The (010) surface of Mg2CdHg2S2Te3 (Cm) (6.5 Å film) was studied in r²SCAN (remark: doubtful: it includes the strain energy of another functional's geometry), where its surface energy σ equals 0.31 J/m². A (110) slab of B1 BaS (d_slab = 11.2 Å) was studied in PET-OMat-S (machine-learned potential), where its surface energy σ equals 0.66 J/m². A (100) slab of O2 Si1 (Pna21, no. 33) (d_slab = 12.7 Å) was studied in LDA (remark: doubtful: it includes the strain energy of another functional's geometry), where its surface energy σ equals 2.28 J/m². Experimentally, O2 Si1 (amorphous) has a mean surface energy of 0.26 J/m² (296 K, total surface energy, anhydrous, heat of solution). A (001) slab of Pd1 Pt1 Te4 (P21/c, no. 14) (d_slab = 13.3 Å) was studied in r²SCAN (remark: doubtful: it includes the strain energy of another functional's geometry), where its surface energy σ equals 0.23 J/m². Within GGA-PBEsol, the (11-20) surface of Na2Li2TeSe (R3m) (9.4 Å film) is found to have a surface energy σ of 0.27 J/m². Within r²SCAN, the (100) surface of WMoSi4 (C2/m) (12.2 Å film) (remark: doubtful: it includes the strain energy of another functional's geometry) is found to have a surface energy σ of 2.50 J/m². A (100) slab of As2 Cu1 Ni1 Sr1 (I-4m2, no. 119) (d_slab = 6.2 Å) was studied in GGA-PBEsol, where its surface energy σ equals 1.04 J/m². A (110) slab of Ir1 La1 P1 (I41md, no. 109) (d_slab = 5.8 Å) was studied in r²SCAN, where its surface energy σ equals 1.13 J/m².